First-principles data

OH-terminated amorphous SiO$_2$ (4.1 OH nm⁻²), band of the antisymmetric Hf-Cl stretch of Cl bonded to Hf (one mode per cell) at the reacting site after the step O-H* + HfCl4 → O-HfCl3* + HCl, 1.5 nm² cell by r2SCAN+rVV10 (remark: not checked against measurements; one small patch, and a learned potential made the glass; the product may have lower forms; less sure, as it couples to atoms that were held) -> infrared intensity (per cell, field normal to the surface) 1.7 km/mol